Computed values

| Compound | System | Method | Remark | Result |
|---|---|---|---|---|
| a-HfO2 with OH coverage of 6.7 nm⁻² | Cl atom (bonded to Hf of the surface) of reacted SiMe2Cl2 (split into C2H6ClSi (on O) and Cl (on Hf)), surface coverage 0.84 nm⁻² | PBEsol ΔSCF on r²SCAN+rVV10 geometries | its lab check passed, but had no case like this; one small patch, and a learned potential made the glass; other products may be lower | Cl 2p3/2 BE (vs. E_vac of the adsorbate-free surface, one-point calibration to experiment) 202.85 eV |
| Si-terminated bare CoSi2(111) surface (outermost trilayer Si-Co-Si) | Cl atom (bonded to Mo, and to Si and Co of the surface; one of 2 alike) of intact adsorbed MoCl5, surface coverage 0.91 nm⁻² | RPBE ΔSCF on r²SCAN+rVV10 geometries | its lab check passed, but had no case like this; at best metastable, as a reacted form is lower | EB(Cl 2p3/2) (EF = 0, calibrated to one experimental line) 198.81 eV |
| H-terminated Si(100)-(2×1) (one H per dimer atom) | Cl atom (in Cl4HMo; bonded to Mo; 5.1 Å above the adsorbate-free surface's top heavy atom) of reacted MoOCl4 (split into Cl4Mo (on H) and O (on Si)), surface coverage 0.85 nm⁻² | HSE06 ΔSCF on r²SCAN+rVV10 geometries | its lab check passed, but had no case like this; other products may be lower; less sure, as electrons probably drifted into a level that the hole pulls down | Cl 2p3/2 BE (vs. E_vac of the adsorbate-free surface, one-point calibration to experiment) 203.30 eV |
| hydroxylated α-Al2O3(0001), with 15.3 bridging OH per nm² | Cl atom (in Cl4Si2; bonded to Si) of the adsorbed product of the step O-H* + O-Si(SiCl3)Cl2* → (O)2Si(SiCl3)Cl* + HCl (earlier: Si2Cl6 binds at O-H and loses Cl as HCl; SiCl3 = trichlorosilyl), coverage 0.73 per nm² | PBEsol ΔSCF on r²SCAN+rVV10 geometries | its lab check passed, but had no case like this; the product may have lower forms | Cl 2p3/2 BE (vs. E_vac of the adsorbate-free surface, one-point calibration to experiment) 203.55 eV |
| adsorbate-free Mo (110) facet | Cl atom (bonded to 3 Mo of the surface) of reacted SiH3Cl (split into SiH2 (on Mo), H (on Mo) and Cl (on Mo)), surface coverage 0.89 nm⁻² | PBEsol ΔSCF on r²SCAN+rVV10 geometries | its lab check passed, but had no case like this; other products may be lower | EB(Cl 2p3/2) (EF = 0, calibrated to one experimental line) 199.43 eV |